Na4Mo3Te5 (space group P21/c)
functional: r²SCAN
shear modulus G: 12 GPa
Young's modulus of elasticity: 31 GPa

YZrMnAl₃ (space group P6₃mc)
functional: r²SCAN
cell volume per atom: 18.8 A^3/atom

Li3Fe5O8 (space group P21/m)
functional: r²SCAN+U
remark: the magnetic order is undecided
net spin moment: 0.94 μB per atom

Rh₆Sn₅B₂(101̄0) surface (space group P6̄2m), slab: large
functional: the study of adsorption in BEEF-vdW (on RPBE's structures)
σ_BEEF-vdW(ΔE_ads(H)): 0.10 eV
BEEF-vdW uncertainty in the adsorption energy of CH₃: 0.12 eV
BEEF-vdW error estimate for the adsorption energy of H relative to that of CH₃: 0.11 eV

AgCu₃I₄ (space group Pnma)
functional: HSE06+D3
net spin moment: 0.00 μB per atom

PaTaO₄F₂ (space group Pnma)
functional: r²SCAN+rVV10
formation energy per atom: -3.56 eV per atom

cubic Hf₃N₄(310) surface
functional: r²SCAN
γ_surf: 2.29 J/m2

BiInO4 (space group P2/c), (102) surface
functional: r²SCAN
γ_surf: 1.02 J/m2